First-principles data

According to PBEsol, KNaS [Pnma] has a formation energy of -0.9 eV/atom.
At the LDA level, In4NSb3 [Pmm2] (remark: doubtful: it includes the strain energy of another functional's geometry) shows a formation energy of 0.1 eV/atom.
According to r2SCAN, HfTaRh6 [P4/mmm] has a formation energy of -0.7 eV/atom.
At the WC level, VMoGe4 [C2/m] (remark: doubtful: it includes the strain energy of another functional's geometry) shows a formation energy of -0.2 eV/atom.